Computed values

When hexagonal Ni3Lu2Si in P6_3/mmc, #194 is calculated with r²SCAN, the density is 10.47 g/cm³, the energy above competing phases is -7 meV/atom, the cohesive energy is 5.22 eV/atom and the states at Fermi level is 0.42 per eV per atom.
When tetragonal VKAs in P4/nmm, #129 is calculated with r²SCAN, the density is 3.05 g/cm³, the cohesive energy is 3.33 eV/atom and the states at Fermi level is 0.143 per eV per atom.